DFT results

| Formula | Space group | System | Theory | Remark | Result |
|---|---|---|---|---|---|
| TaVMoO8 | - | 2D form | DFT (PBE) | - | electron effective mass 1.19 m_e |
| hexagonal TiSi | No. 194 | (10-10) facet, film thickness 5.9 Å | DFT (r2SCAN) | doubtful | density of states within about 0.2 eV of the Fermi level 0.338 states/eV per atom |